{"formula": "amorphous Al₂O₃ on an amorphous InGaZnO₄ substrate", "case": "In atom (bonded to 4 O at 2.08 to 2.29 Å and 1 In at 3.00 Å; 2.0 Å from the defect's centre; 6.0 Å into the amorphous InGaZnO4 from the interface) at an O vacancy (charge 0; 6.4 Å into the amorphous InGaZnO4 from the interface) in a stack", "xc": "DFT-HSE06", "remark": "one small model of the interface", "ground-state intrinsic atomic orbital charge q_IAO of In [e]": 0.74}
{"formula": "Al₂O₃/cation-terminated In₀.₅Ga₀.₅As(001)", "case": "In atom (bonded to 4 As at 2.61 to 2.63 Å; 9.3 Å into the In0.5Ga0.5As from the interface) in a stack", "xc": "DFT-HSE06", "remark": "one small model of the interface; the alloy is an ordered stand-in", "ground-state intrinsic atomic orbital charge q_IAO of In [e]": 0.24}
{"formula": "bilayer model 2 of a-SiO₂ on top of a-InGaZnO₄", "case": "In atom (bonded to 4 O at 2.12 to 2.36 Å and 1 Si at 2.65 Å; 1.9 Å from the defect's centre; 1.1 Å into the amorphous InGaZnO4 from the interface) at an O vacancy (charge 0; 0.4 Å into the amorphous SiO2 from the interface) in a stack", "xc": "DFT-HSE06", "remark": "one small model of the interface; includes a wider rearrangement of the stack", "ground-state intrinsic atomic orbital charge q_IAO of In [e]": 0.84}
{"formula": "amorphous HfO₂ on an amorphous InGaZnO₄ substrate", "case": "In atom (bonded to 5 O at 2.04 to 2.26 Å; 1.4 Å into the amorphous InGaZnO4 from the interface) in a stack", "xc": "DFT-HSE06", "remark": "one small model of the interface", "ground-state intrinsic atomic orbital charge q_IAO of In [e]": 1.16}